C at the Σ5 (310)[001] symmetric tilt grain boundary in fcc Rh, one solute atom per 0.91 nm² by r2SCAN (remark: only its sign was checked against measurements) → Rice-Wang embrittlement energy per solute atom, signed negative for embrittlers and positive for cohesion enhancers, solute at its lowest-energy site on either fracture surface -0.54 eV, ΔW_sep (solute at its lowest-energy fracture-surface site) -0.09 J/m2
H at the Σ7 (321)[-111] symmetric tilt grain boundary in fcc Ir, one solute atom per 0.83 nm² by RPBE (remark: only its sign in r2SCAN was checked against measurements) → Rice-Wang embrittlement energy per solute atom, signed negative for embrittlers and positive for cohesion enhancers, solute at its lowest-energy site on either fracture surface -1.05 eV
Cl substituting for Al at the metastable form of the coincidence interface of Al-terminated θ-CuAl2(001) with Ta-terminated WC-type TaN(0001), one solute atom per 1.08 nm², matched at 3:15 surface cells, rotated by 15°, TaN strained by 0.1% and -3.7% by RPBE (remark: the same calculation in r2SCAN missed its lab check; an idealized interface, with no sites tried inside the TaN; the clean interface may be only metastable; the fracture surfaces are metastable; the conductor would break within itself first) → solute-induced change in the work of separation per solute atom in the Rice-Wang model, solute on the TaN side after fracture (negative = embrittling) -4.09 eV
Si→Ni substitution (Si in place of Ni) at the Σ3 (111)[1-10] symmetric tilt GB in CsCl-structure NiAl, one solute atom per 0.57 nm² by RPBE (remark: not checked against measurements) → Rice-Wang change in work of separation per solute atom, solute left in its as-cleaved position (negative if embrittling) -0.74 eV
nitrogen at the coincidence-lattice interface between the (0001) face of Ru and the (001) face of TiN, one solute atom per 1.01 nm², matched at 16:11 surface cells, rotated by 4.3°, TiN strained by 3.1% and -0.2% by PBEsol (remark: the same calculation in r2SCAN missed its lab check; an idealized interface, with no sites tried inside the TiN) → solute-induced change in the work of separation per solute atom in the Rice-Wang model, solute on the TiN side after fracture (negative = embrittling) 0.13 eV
C at the bcc Mo Σ11 (113)[1-10] symmetric tilt boundary, one solute atom per 0.99 nm² by r2SCAN (remark: only its sign was checked against measurements) → Rice-Wang change in work of separation per solute atom, solute left in its as-cleaved position (negative if embrittling) 0.87 eV, ΔW_sep (solute at its as-cleaved surface site) 0.14 J/m2
Al solute atom at the Σ3 (112) symmetric tilt grain boundary about [1-10] in fcc Cu, one solute atom per 0.63 nm² by RPBE (remark: only its sign in r2SCAN was checked against measurements) → Rice-Wang embrittlement energy per solute atom, signed negative for embrittlers and positive for cohesion enhancers, solute at its lowest-energy site on either fracture surface 0.02 eV
In at the Cu(111)/Ru(0001) coincidence interface, one solute atom per 0.72 nm², matched at 13:12 surface cells, rotated by 16.1°, Ru strained by -2.7% and -2.7% by PBEsol (remark: the same calculation in r2SCAN missed its lab check; an idealized interface, with no sites tried inside the Ru; the conductor would break within itself first) → Rice-Wang change in work of separation per solute atom, solute on the Ru fracture surface (negative if embrittling) -0.75 eV
atom of sulfur replacing aluminum at the coincidence interface joining the (110) face of NiAl to the (0001) face of ruthenium, one solute atom per 0.93 nm², matched at 8:15 surface cells, rotated by 30°, Ru strained by -0.2% and -2.2% by r2SCAN (remark: this method missed its lab check; an idealized interface, with no sites tried inside the Ru; the conductor would break within itself first) → solute-induced change in the work of separation per solute atom in the Rice-Wang model, solute on the NiAl side after fracture (negative = embrittling) -1.13 eV, change in work of separation per unit area, solute on the NiAl fracture surface -0.20 J/m2
Cu replacing Sc at the coincidence heterointerface of Al3Sc(111) and the Ti-terminated (111) face of TiN, one solute atom per 0.87 nm², matched at 1:4 surface cells, rotated by 0°, TiN strained by -3.4% and -3.4% by r2SCAN (remark: this method missed its lab check; an idealized interface, with no sites tried inside the TiN; the conductor would break within itself first) → solute-induced change in the work of separation per solute atom in the Rice-Wang model, solute on the Al3Sc side after fracture (negative = embrittling) 0.67 eV, change in work of separation per unit area, solute on the Al3Sc fracture surface 0.12 J/m2
interstitial B at the coincidence interface of Si-terminated NiSi2(111) with Ti-terminated TiN(111), one solute atom per 0.88 nm², matched at 7:12 surface cells, rotated by 10.9°, TiN strained by -2.8% and -2.8% by PBEsol (remark: the same calculation in r2SCAN missed its lab check; an idealized interface, with no sites tried inside the TiN; the conductor would break within itself first; a host atom has crossed to the other face) → solute-induced change in the work of separation per solute atom in the Rice-Wang model, solute on the NiSi2 side after fracture (negative = embrittling) 0.46 eV
Cl substituting for Ru at the RuAl(110)/Ta-terminated WC-type TaN(0001) coincidence interface, one solute atom per 1.51 nm², matched at 6:10 surface cells, rotated by 24.7°, TaN strained by 1.6% and -0.5% by PBEsol (remark: the same calculation in r2SCAN missed its lab check; an idealized interface, with no sites tried inside the TaN; the conductor would break within itself first) → solute-induced change in the work of separation per solute atom in the Rice-Wang model, solute on the RuAl side after fracture (negative = embrittling) -3.62 eV
Mo at the (10-12)[1-210] symmetric tilt grain boundary of hcp Ru, one solute atom per 0.69 nm² by PBEsol (remark: only its sign in r2SCAN was checked against measurements) → Rice-Wang embrittlement energy per solute atom, signed negative for embrittlers and positive for cohesion enhancers, solute at its lowest-energy site on either fracture surface -0.05 eV
Ag at the Cu/TaN coincidence phase boundary, (111) plane of Cu against the Ta-terminated (0001) plane of WC-type TaN, one solute atom per 0.66 nm², matched at 4:3 surface cells, rotated by 30°, TaN strained by -0.6% and -0.6% by PBEsol (remark: the same calculation in r2SCAN missed its lab check; an idealized interface, with no sites tried inside the TaN; the conductor would break within itself first) → solute-induced change in the work of separation per solute atom in the Rice-Wang model, solute on the TaN side after fracture (negative = embrittling) -0.74 eV
H at the coincidence interface of Mo(110) with Ti(0001), one solute atom per 1.05 nm², matched at 15:14 surface cells, rotated by 0.4°, Ti strained by 1.4% and -0.6% by PBEsol (remark: the same calculation in r2SCAN missed its lab check; an idealized interface, with no sites tried inside the Ti; the partner has distorted) → Rice-Wang change in work of separation per solute atom, solute on the Ti fracture surface (negative if embrittling) -0.41 eV
Si segregant at the O-terminated Cu(111)/SiO2(0001) coincidence interface (SiO2 as α-quartz), one solute atom per 0.66 nm², matched at 4:1 surface cells, rotated by 0°, SiO2 strained by 2.8% and 2.8% by r2SCAN (remark: this method missed its lab check; an idealized interface, with no sites tried inside the SiO2; the conductor would break within itself first; the bare oxygen-rich face may have a lower form) → Rice-Wang change in work of separation per solute atom, solute on the Cu fracture surface (negative if embrittling) 1.21 eV, ΔW_sep (solute on the Cu fracture surface) 0.29 J/m2
interstitial O at the Σ11 (113)[1-10] symmetric tilt grain boundary in L12 Al3Sc, one solute atom per 1.11 nm² by PBEsol (remark: not checked against measurements) → Rice-Wang embrittlement energy per solute atom, signed negative for embrittlers and positive for cohesion enhancers, solute at its lowest-energy site on either fracture surface -0.40 eV
substitutional Cu at the Al site of the Σ5 (310)[001] symmetric tilt grain boundary in CsCl-type RhAl, one solute atom per 0.84 nm² by r2SCAN (remark: not checked against measurements) → Rice-Wang embrittlement energy per solute atom, signed negative for embrittlers and positive for cohesion enhancers, solute at its lowest-energy site on either fracture surface 0.52 eV, ΔW_sep (solute at its lowest-energy fracture-surface site) 0.10 J/m2, energy to transfer the solute from a substitutional site in bulk RhAl to its most stable site on either fracture surface 0.31 eV
carbon at the coincidence-lattice interface of rhodium (111) with the (0001) face of β-phase Si3N4, one solute atom per 1.56 nm², matched at 25:3 surface cells, rotated by 30°, Si3N4 strained by 2% and 2% by r2SCAN (remark: this method missed its lab check; an idealized interface, with no sites tried inside the Si3N4; the host has moments that may be an artifact; includes a transfer of charge that parted faces wouldn't have) → solute-induced change in the work of separation per solute atom in the Rice-Wang model, solute on the Si3N4 side after fracture (negative = embrittling) 1.30 eV, change in work of separation per unit area, solute on the Si3N4 fracture surface 0.13 J/m2
interstitial O at the coincidence interface of tetragonal WSi2(110) with Ti-terminated TiN(111), one solute atom per 0.71 nm², matched at 4:9 surface cells, rotated by 0.2°, TiN strained by 1.2% and 0.4% by PBEsol (remark: the same calculation in r2SCAN missed its lab check; an idealized interface, with no sites tried inside the TiN; the conductor would break within itself first) → solute-induced change in the work of separation per solute atom in the Rice-Wang model, solute on the TiN side after fracture (negative = embrittling) -2.88 eV
C segregant at the Ti-terminated Rh(111)/TiN(111) coincidence interface, one solute atom per 1.00 nm², matched at 16:13 surface cells, rotated by 13.9°, TiN strained by -0.4% and -0.4% by PBEsol (remark: the same calculation in r2SCAN missed its lab check; an idealized interface, with no sites tried inside the TiN; the conductor would break within itself first) → Rice-Wang change in work of separation per solute atom, solute on the Rh fracture surface (negative if embrittling) 0.10 eV
Cl substituting for W at the coincidence interface of tetragonal WSi2(110) with Si-terminated 3C-SiC(111), one solute atom per 0.71 nm², matched at 4:9 surface cells, rotated by 0.2°, SiC strained by -1.7% and -2.5% by PBEsol (remark: the same calculation in r2SCAN missed its lab check; an idealized interface, with no sites tried inside the SiC; includes a transfer of charge that parted faces wouldn't have) → solute-induced change in the work of separation per solute atom in the Rice-Wang model, solute on the SiC side after fracture (negative = embrittling) -4.31 eV
interstitial H at the Si-terminated CoSi2(111)/Ta-terminated WC-type TaN(0001) coincidence interface, one solute atom per 0.86 nm², matched at 7:12 surface cells, rotated by 10.9°, TaN strained by -2.2% and -2.2% by RPBE (remark: the same calculation in r2SCAN missed its lab check; an idealized interface, with no sites tried inside the TaN; the conductor would break within itself first) → solute-induced change in the work of separation per solute atom in the Rice-Wang model, solute on the TaN side after fracture (negative = embrittling) -0.96 eV
substitutional Mn on Ru sites at the RuAl(110)/TiN(111) interface (N-terminated TiN), one solute atom per 1.64 nm², matched at 13:21 surface cells, rotated by 11.3°, TiN strained by 1.7% and -1.2% by RPBE (remark: the same calculation in r2SCAN missed its lab check; an idealized interface, with no sites tried inside the TiN) → solute-induced change in the work of separation per solute atom in the Rice-Wang model, solute on the RuAl side after fracture (negative = embrittling) 0.30 eV
N at the coincidence interface of Ir(111) with N-terminated WC-type TaN(0001), one solute atom per 1.02 nm², matched at 16:13 surface cells, rotated by 13.9°, TaN strained by 2.7% and 2.7% by PBEsol (remark: the same calculation in r2SCAN missed its lab check; an idealized interface, with no sites tried inside the TaN; the fracture surfaces are metastable) → Rice-Wang change in work of separation per solute atom, solute on the Ir fracture surface (negative if embrittling) -2.36 eV
Zn_Al at the (101)[010] symmetric tilt grain boundary in θ-CuAl2, one solute atom per 0.92 nm² by r2SCAN (remark: not checked against measurements; a lower structure of the clean boundary exists) → Rice-Wang embrittlement energy per solute atom, signed negative for embrittlers and positive for cohesion enhancers, solute at its lowest-energy site on either fracture surface 0.09 eV, ΔW_sep (solute at its lowest-energy fracture-surface site) 0.02 J/m2, energy to transfer the solute from a substitutional site in bulk CuAl2 to its most stable site on either fracture surface -0.13 eV
C at the Σ3 (111)[1-10] symmetric tilt grain boundary in bcc Nb, one solute atom per 0.76 nm² by PBEsol (remark: only its sign in r2SCAN was checked against measurements; a lower structure of the clean boundary exists) → Rice-Wang embrittlement energy per solute atom, signed negative for embrittlers and positive for cohesion enhancers, solute at its lowest-energy site on either fracture surface 0.60 eV
C substituting for Si at the coincidence interface of Si-terminated CoSi2(111) with Si-terminated 3C-SiC(111), one solute atom per 1.10 nm², matched at 9:13 surface cells, rotated by 13.9°, SiC strained by 1.5% and 1.5% by r2SCAN (remark: this method missed its lab check; an idealized interface, with no sites tried inside the SiC; includes a transfer of charge that parted faces wouldn't have) → solute-induced change in the work of separation per solute atom in the Rice-Wang model, solute on the SiC side after fracture (negative = embrittling) 0.72 eV, change in work of separation per unit area, solute on the SiC fracture surface 0.10 J/m2
Zn segregant at the Ti-terminated Cu(111)/TiN(111) coincidence interface, one solute atom per 0.66 nm², matched at 4:3 surface cells, rotated by 30°, TiN strained by -2.4% and -2.4% by PBEsol (remark: the same calculation in r2SCAN missed its lab check; an idealized interface, with no sites tried inside the TiN; the conductor would break within itself first) → Rice-Wang change in work of separation per solute atom, solute on the Cu fracture surface (negative if embrittling) -0.18 eV
B at the Mo/TaN coincidence phase boundary, (110) plane of Mo against the N-terminated (0001) plane of WC-type TaN, one solute atom per 1.05 nm², matched at 15:14 surface cells, rotated by 0.4°, TaN strained by 1.4% and -0.7% by RPBE (remark: the same calculation in r2SCAN missed its lab check; an idealized interface, with no sites tried inside the TaN; the fracture surfaces are metastable) → solute-induced change in the work of separation per solute atom in the Rice-Wang model, solute on the TaN side after fracture (negative = embrittling) -1.10 eV
B at the Mo(110)/Ru(0001) coincidence interface, one solute atom per 1.05 nm², matched at 15:16 surface cells, rotated by 24.7°, Ru strained by 3% and 0.9% by RPBE (remark: the same calculation in r2SCAN missed its lab check; an idealized interface, with no sites tried inside the Ru) → Rice-Wang change in work of separation per solute atom, solute on the Mo fracture surface (negative if embrittling) 0.25 eV
interstitial N at the coincidence interface of Si-terminated CoSi2(111) with β-Si3N4(0001), one solute atom per 0.49 nm², matched at 4:1 surface cells, rotated by 0°, Si3N4 strained by -1.2% and -1.2% by r2SCAN (remark: this method missed its lab check; an idealized interface, with no sites tried inside the Si3N4; may not be fully relaxed; the fracture surfaces are metastable) → solute-induced change in the work of separation per solute atom in the Rice-Wang model, solute on the CoSi2 side after fracture (negative = embrittling) 0.79 eV, change in work of separation per unit area, solute on the CoSi2 fracture surface 0.26 J/m2